Simulation summary

## KNiBr<sub>3</sub> (space group Pnma)
r2SCAN+U+rVV10 results
maximum spin polarization of the current over all directions: 0.0 %
largest altermagnetic band splitting: 0.00 eV
mean altermagnetic band splitting: 0.000 eV
altermagnetic (AM) stabilisation energy ΔE = min(E<sub>non</sub>-AM) − min(E<sub>AM</sub>): -0.3 meV per magnetic atom

## Pb<sub>2</sub>CuF<sub>6</sub> (space group Cmce)
DFT (r2SCAN) results
maximum spin polarization of the current over all directions: 0.0 %
largest altermagnetic band splitting: 0.00 eV
mean altermagnetic band splitting: 0.000 eV
altermagnetic (AM) stabilisation energy ΔE = min(E<sub>non</sub>-AM) − min(E<sub>AM</sub>): -20.4 meV per magnetic atom

## MgMn<sub>4</sub>Se<sub>5</sub> (space group P6<sub>3</sub>/mmc)
r2SCAN+rVV10 results
maximum spin polarization of the current over all directions: 0.0 %
largest altermagnetic band splitting: 0.00 eV
mean altermagnetic band splitting: 0.000 eV
altermagnetic (AM) stabilisation energy ΔE = min(E<sub>non</sub>-AM) − min(E<sub>AM</sub>): -3.4 meV per magnetic atom

## KMn<sub>2</sub>HS<sub>2</sub> (space group P4/mmm)
DFT (r2SCAN) results
maximum spin polarization of the current over all directions: 0.0 %
largest altermagnetic band splitting: 0.00 eV
mean altermagnetic band splitting: 0.000 eV
altermagnetic (AM) stabilisation energy ΔE = min(E<sub>non</sub>-AM) − min(E<sub>AM</sub>): -0.4 meV per magnetic atom

## VBr<sub>3</sub> (space group Ama2)
r2SCAN+U+rVV10 results
maximum spin polarization of the current over all directions: 0.0 %
largest altermagnetic band splitting: 0.00 eV
mean altermagnetic band splitting: 0.000 eV
altermagnetic (AM) stabilisation energy ΔE = min(E<sub>non</sub>-AM) − min(E<sub>AM</sub>): -16.3 meV per magnetic atom

## RbCuCl3 (space group C2/c)
DFT (r2SCAN) results
maximum spin polarization of the current over all directions: 0.0 %
largest altermagnetic band splitting: 0.00 eV
mean altermagnetic band splitting: 0.000 eV
altermagnetic (AM) stabilisation energy ΔE = min(E<sub>non</sub>-AM) − min(E<sub>AM</sub>): -6.8 meV per magnetic atom

## cubic CoO (space group Fm-3m)
r2SCAN+U results
maximum spin polarization of the current over all directions: 0.0 %
largest altermagnetic band splitting: 0.00 eV
mean altermagnetic band splitting: 0.000 eV

## pyrite-type NiSe<sub>2</sub>
DFT (r2SCAN) results
maximum spin polarization of the current over all directions: 0.0 %
largest altermagnetic band splitting: 0.00 eV
mean altermagnetic band splitting: 0.000 eV
altermagnetic (AM) stabilisation energy ΔE = min(E<sub>non</sub>-AM) − min(E<sub>AM</sub>): -0.8 meV per magnetic atom

## CsCoF3 (space group R-3m)
r2SCAN+U results
maximum spin polarization of the current over all directions: 0.0 %
largest altermagnetic band splitting: 0.00 eV
mean altermagnetic band splitting: 0.000 eV

## FeVOF<sub>6</sub> (space group Ima2)
r2SCAN+U results
maximum spin polarization of the current over all directions: 0.0 %
largest altermagnetic band splitting: 0.00 eV
mean altermagnetic band splitting: 0.000 eV
altermagnetic (AM) stabilisation energy ΔE = min(E<sub>non</sub>-AM) − min(E<sub>AM</sub>): -0.7 meV per magnetic atom

## CeFeSi (space group I4<sub>1</sub>md)
DFT (r2SCAN) results
maximum spin polarization of the current over all directions: 0.0 %
largest altermagnetic band splitting: 0.00 eV
mean altermagnetic band splitting: 0.000 eV
altermagnetic (AM) stabilisation energy ΔE = min(E<sub>non</sub>-AM) − min(E<sub>AM</sub>): -5.7 meV per magnetic atom

## Mg<sub>2</sub>Ru<sub>3</sub>TaO<sub>12</sub> (space group I4<sub>1</sub>md)
DFT (r2SCAN) results
maximum spin polarization of the current over all directions: 0.0 %
largest altermagnetic band splitting: 0.00 eV
mean altermagnetic band splitting: 0.000 eV
altermagnetic (AM) stabilisation energy ΔE = min(E<sub>non</sub>-AM) − min(E<sub>AM</sub>): -1.6 meV per magnetic atom